First-principles data

## amorphous InGaZnO4, O atom (bonded to 3 In and 1 Ga; 3.27 Å from the defect) at an O vacancy holding one H (charge +1; as H on metal; the missing O was bonded to 1 In, 1 Ga and 2 Zn; nearest metals Ga at 1.9 Å, Zn at 2.3 Å, Zn at 2.4 Å, In at 2.5 Å and Zn at 3.2 Å)
r2SCAN meta-GGA results
remark: such values missed their lab check; a learned potential made the glass
quadrupole coupling C_Q of ¹⁷O: -2.66 MHz
field-gradient asymmetry η: 0.87